r²SCAN+rVV10 run on otherwise clean InN(10-10), reaction Ga(C2H5)3(g) + NH2* → NH(Ga(C2H5)2)* + C2H6(g) (exchange with a surface group; the two bonds swap partners) at a surface In atom, a neighbouring N bears H, 1.61 nm² cell (remark: other bonds change too; the surface rearranged as it relaxed) finished: Ga–N distance for the bond formed in the reaction, in the product = 1.79 Å
r²SCAN on HSE06 geometries run on o-HfO₂ (#29), lanthanum on the hafnium site neighboring a missing oxygen atom (La_Hf–V_O), charge 0, spin 1/2, on the O site with 3 Hf at a mean 2.10 Å, about C1 symmetry, nucleus: Hf with 7 O at 2.02 to 2.26 Å, 3.5 Å from the atom with the most spin (remark: the electron may be partly the host's own) finished: spin density integrated over the atom's Voronoi cell = 0.008 electrons